Simulation summary

Compound  Space group  System  Method  Remark  Result
monoclinic HfO2  -  Cu substituting for Hf (CuHf), net spin 1 μB at charge 0 and 2 μB at charge -1, in a metastable form at charge 0  DD-r²SCAN  the same atoms are lower as another defect; may be a broken-symmetry spin state; the spin is unsure; such values missed their lab check  effective phonon energy at charge 0, 0/-1 configuration coordinate 28 meV; reorganization energy in charge state -1, from the optimized geometry of charge state 0 1.26 eV; mean number of phonons emitted (Huang–Rhys factor) on relaxing in charge state -1 from the charge 0 geometry 35; effective phonon energy at charge -1, 0/-1 configuration coordinate 31 meV; PL band width W(0 K) for electron capture by the 0 state 0.54 eV
isolated system of one neutral titanium atom and one neutral tin atom  -  lowest electronic state found, positive if the Sn end is positive  scalar-relativistic r²SCAN  -  dipole at 0.25 Å internuclear separation 0.14 D; dipole at 0.3 Å internuclear separation 1.93 D; dipole at 0.35 Å internuclear separation 1.41 D; dipole at 0.4 Å internuclear separation -2.27 D; dipole at 0.45 Å internuclear separation -2.76 D; dipole at 0.5 Å internuclear separation -5.02 D
oxygen vacancy near the a-HfO2/a-In3GaZn2O8 interface  -  4.0 Å into the amorphous In3GaZn2O8 from interface 1, at a site bonded to 3 In + 1 Zn  HSE  one site in one model; one charge is only metastable; the glass itself may hold the carrier; the defect moves or rebonds away from this site; not converged with the cell's size; a lower structure may be missing; this method missed its lab check; includes rebonding  ΔQ (+2/0) 15.5 amu^½ Å
GaF3 on the hydroxylated (0001) face of alpha-phase Al2O3 bearing 15.3 bridging OH nm⁻²  -  coverage 0.73 per nm², intact  r²SCAN+rVV10  not checked against measurements  adsorption energy E_ads (negative = exothermic) -2.69 eV
amorphous InGaZnO4 of low density (4.75 g/cm³)  -  O atom (bonded to 2 In, 1 Ga and 1 Zn; 3.35 Å from the defect) at an O vacancy (charge 0; the missing O was bonded to 1 In and 2 Ga; nearest metals In at 1.6 Å, Ga at 1.6 Å, Ga at 2.5 Å, Ga at 3.3 Å and Ga at 3.6 Å)  LAK on r²SCAN geometries  such values missed their lab check; a learned potential made the glass; includes a lasting rearrangement of the glass  ¹⁷O NMR quadrupolar coupling parameter C_Q 2.53 MHz
amorphous oxide with a metal composition of In:Ga:Zn = 1:1:2  -  O atom (of a hydroxyl; neighbours Zn at 1.89 Å (which has 4 O), Zn at 1.94 Å (4 O), In at 2.29 Å (6 O); H at 1.002 Å; 1.0 Å from the defect) at interstitial H (charge -1; as a hydroxyl; nearest metals Zn at 2.6 Å, Zn at 2.6 Å, Ga at 2.6 Å, Ga at 2.6 Å and In at 2.9 Å)  r²SCAN  not checked against measurements; a learned potential made the glass; metals trap two of the electrons, and in HSE06 such forms are almost never as stable as charge +1; includes a lasting rearrangement of the glass; without the cell's charged background, about 0.2 eV higher per unit of positive charge; with the core hole its sign may differ  initial-state contribution to the O 1s binding energy shift from the average over O atoms in the defect-free film 0.63 eV; defect-induced initial-state shift in the O 1s binding energy of the same atom 0.17 eV
cyclo[CCH2CH2CHCH(O)CH2CH2CH]_ad + O_ad → cyclo[CCCH2CH2CH(O)CHCH2CH2]_ad + OH_ad on the (211) surface of Ir  -  -  RPBE//rev-vdW-DF2  not checked against measurements  reaction energy at infinite separation of the adsorbed species -0.14 eV
Zn0.67Mg0.33O (wurtzite), La content 8.33% of cation sites, compensating cation vacancies 4.17% of cation sites  -  stress-free, one quasi-random Zn26Mg16La4O48 cell  r²SCAN+rVV10  not checked against measurements  thickness-extensional coupling factor squared, k_t² 11.7 %
the gas-phase dissociative electron attachment e⁻ + FeOBr → FeBr⁻ + O  -  -  r²SCAN-D4//ωB97X-D3(BJ)  not checked against measurements  0 K thermochemical limit for the reaction 3.38 eV
GaAs  F-43m  Mg on Ga's site at the extrinsic stacking fault on (111), charge -1, relative to its site in the bulk on the polar fault's lower-energy side  PBEsol on rescaled r²SCAN geometries (VASP)  not checked against measurements; uncertain by about 0.005 eV from the potential step across the fault  relative energy of the site in a cubic-stacked layer 1.2 Å from the fault centre towards the anion-terminated face -0.012 eV; site energy at 2.0 Å from the fault center toward the cation face (hexagonal stacking) -0.017 eV; site energy at 4.5 Å from the fault center toward the anion face (hexagonal stacking) -0.022 eV
amorphous oxide with a metal composition of In:Ga:Zn = 1:3:2  -  Ga atom (neighbours O at 1.82, 1.83 and 1.83 Å; H at 1.69 Å; nearest metal Zn at 2.98 Å; 1.69 Å from the defect) at an O vacancy holding two H (charge +2; as one H on metal and a hydroxyl; the missing O was bonded to 2 In, 1 Ga and 1 Zn; nearest metals Ga at 1.7 Å, In at 2.2 Å, Zn at 2.6 Å, In at 2.7 Å and Ga at 3.7 Å)  r²SCAN  not checked against measurements; a learned potential made the glass; without the cell's charged background, about 0.2 eV higher per unit of positive charge; with the core hole its sign may differ  initial-state contribution to the Ga 1s binding energy shift from the average over Ga atoms in the defect-free film 0.12 eV; defect-induced initial-state shift in the Ga 1s binding energy of the same atom 0.52 eV
amorphous Al2O3 on amorphous InGaZnO4  -  Al atom (bonded to 5 O at 1.74 to 1.98 Å; 2.2 Å from the defect's centre; 2.9 Å into the amorphous Al2O3 from the interface) at an O vacancy (charge +2; 5.1 Å into the amorphous Al2O3 from the interface) in a stack  HSE06 ΔSCF  atoms' shifts narrowly missed their lab check; one small model of the interface; includes a wider rearrangement of the stack; the frozen core made Al's shifts 12% off in test molecules  EB(Al 2p, with defect) − EB(Al 2p, same atom without defect) 1.02 eV
the reaction CH2N* → CH2* + N* on Co/Si-terminated CoSi(100)  -  -  rev-vdW-DF2  not checked against measurements  reaction energy at infinite separation of the adsorbed species 0.43 eV
near-interface O dangling-bond defect (O bonded to two Al) with additional H in a-Al2O3/monolayer MoS2  -  2.0 Å into the amorphous Al2O3 from interface 2  r²SCAN+rVV10  one site in one model; this method missed its lab check  O-H bond length, charge state 0 0.964 Å; ν̃_harm(O-H), charge state 0 3777 cm-1; anharmonic O–H stretching frequency, charge state 0 3603 cm-1; harmonic ω(O-D) at charge state 0 2750 cm-1; anharmonic ν(O-D), q = 0 2657 cm-1
second intermediate in the aqueous cleavage of the Ge-Si bond of Ge(OSiH3)(SiH3)2-SiH3 (a cluster model of SiGe under its native oxide) by OH⁻  -  3 further explicit waters, etchant at 1 mol/L, associative path; at this point: with the bond broken and a new group on the center  ωB97M-V/SMD//B3LYP-D4  -  intrinsic atomic orbital partial charge on the central germanium atom 0.81 e; intrinsic atomic orbital (IAO) charge of the departing silicon -0.27 e
gaseous CF3COF  -  name: trifluoroacetyl fluoride  ωB97X-D3(BJ)  -  minimum Hirshfeld charge on a single F atom -0.07 e; most positive Hirshfeld charge on a single F atom -0.05 e; minimum Hirshfeld charge on a single C atom 0.21 e; most positive Hirshfeld charge on a single C atom 0.22 e; Hirshfeld atomic charge of O -0.19 e